{"formula": "Ta-for-Ti substitution at the (100) 180° domain wall of tetragonal BaTiO3", "case": "epitaxially strained to SrTiO3 (a and b fixed), charge state q = +1, defect at fractional coordinates (0.5, 0.5, 0.5) of the non-polar parent cell, one defect per 65 Å² of wall, planar wall motion", "xc": "HSE06 on r²SCAN+rVV10 geometries", "remark": "not checked against measurements; may not be converged with the cell's length", "pristine-wall migration barrier for the same area of wall [eV]": 0.413}
{"formula": "substitutional lanthanum at the Hf site in the 180° polarization domain wall lying on (100) in Pca2_1 HfO2", "case": "tetragonal mode preserved across the wall, polar layers in registry, charge state -1, defect at (0, 0, 0) in the nonpolar parent cell, one defect per 51 Å² of wall, wall motion with O remaining inside its cation tetrahedron", "xc": "r²SCAN on r²SCAN+rVV10 geometries", "remark": "not checked against measurements; depends on the cell's width", "pristine-wall migration barrier for the same area of wall [eV]": 0.321}